First-principles data

With DFT-LDA, we obtain for the orthorhombic WMo2 (010) surface [Fmmm] (6.7-Å-thick slab) (remark: doubtful: it includes the strain energy of another functional's geometry) a surface formation energy of 3.41 J m-2.
Calculations on the (10-11) surface of rhombohedral dimolybdenum nitride (Mo2N) [R-3m] (4.9-Å-thick slab) with DFT-LDA yield a surface formation energy of 2.63 J m-2.
Calculations on the wurtzite indium antimonide (10-10) surface (12.1-Å-thick slab) with DFT (PBE) yield a surface formation energy of 0.31 J m-2.
Calculations on the (11-20) surface of Hf3ZrCN3 [R3m] (6.5 Å film) with DFT (PBE) yield a surface formation energy of 2.89 J m-2.
With PET-MAD-S 1.6+D3(BJ) (machine-learned potential), we obtain for the monoclinic ordered Sc0.8In0.2N (100) surface [C2/m] (18.4-Å-thick slab) a surface formation energy of 3.89 J m-2.
Calculations on the (010) surface of YSc3InN5 [Imm2] (9.2 Å film) with PET-OMAD-S (machine-learned potential) yield a surface formation energy of 1.09 J m-2.
With PET-MAD-S 1.6 (machine-learned potential), we obtain for the hcp magnesium (10-10) surface (22.0-Å-thick slab) a surface formation energy of 0.69 J m-2. In experiments on Mg (P63/mmc), the mean surface energy is 0.79 J/m².
Calculations on the rhombohedral ordered In0.5Al0.5P (11-20) surface [R3m] (9.9-Å-thick slab) with DFT-LDA yield a surface formation energy of 0.87 J m-2.
Calculations on the B33 ZrNi (001) surface [Cmcm] (4.1-Å-thick slab) with EAM (force field) yield a surface formation energy of 2.06 J m-2.
Calculations on the β-tungsten diphosphide (010) surface (11.2-Å-thick slab) with PET-OMAD-S (machine-learned potential) yield a surface formation energy of 1.44 J m-2.
With SevenNet-0 (machine-learned potential), we obtain for the (11-20) surface of InAlAsSb [P3m1] (8.5 Å film) a surface formation energy of 0.28 J m-2.
Calculations on the (10-10) surface of YAl2N3 [P-3m1] (8.1 Å film) with DFT (PBE) yield a surface formation energy of 2.48 J m-2.